DFT results

Compound  Symmetry  System  Theory  Remark  Result
orthorhombic Sr3GeO  No. 62  F_O defect  r2SCAN+rVV10 with HSE06 band edges  -  transition level above valence band (+1/0) 0.73 eV; transition level below conduction band (+1/0) 0.01 eV
4H-carborundum  -  (C_i + P_Si) complex  r2SCAN meta-GGA  -  transition level above valence band (+3/+2) -0.15 eV; transition level above valence band (+2/+1) 0.37 eV; transition level above valence band (+1/0) 1.27 eV; transition level above valence band (0/-1) 1.70 eV
cubic yttrium(III) oxide  No. 206  (Si_Y + Al_Y) complex  PBE0  the host may rearrange around Al_Y–Si_Y(+3)  transition level above valence band (+3/+2) 0.92 eV
trigonal InSiTe3  No. 162  F_Te defect  r2SCAN+rVV10 with HSE06 band edges  further charges may be stable  transition level above valence band (+1/0) 0.94 eV; transition level below conduction band (+1/0) 0.02 eV